Computed values

| Compound | System | Method | Remark | Result |
|---|---|---|---|---|
| Si dangling bond backed by two Si and one O near the SiO2/Si0.75Ge0.25(001) interface, with the Si0.75Ge0.25 strained to Si | 0.7 Å into the Si0.75Ge0.25 from interface 2, total charge 0, reaction: Si• + H2O → Si-OH + H | LC-ωPBE | one path at one site in one model; the released atom ends up bonded, not free; an end point may not be fully relaxed; more than one step, with one saddle converged; the path dips below its start; not checked against measurements | Ea (forward) 0.21 eV |
| Si3≡Si• dangling bond near the Al2O3/Si(001) interface | 0.5 Å into the Si from interface 2, the lower (001) face of Si against Al2O3, total charge 0, reaction: Si• + H2 → Si-H + H | r²SCAN | one path at one site in one model; the released atom ends up bonded, not free; the same calculation in HSE06 missed its lab check | Ea (forward) 0.98 eV; activation energy of the reverse reaction 0.94 eV; reaction energy ΔEr (EFS − EIS) 0.04 eV |